First-principles data

monoclinic ordered Ta1.5Nb0.5O5 in Pm, no. 6 | PBEsol | mixing energy relative to Ta2O5 and Nb2O5 in the Pbam structure 0.601 meV per atom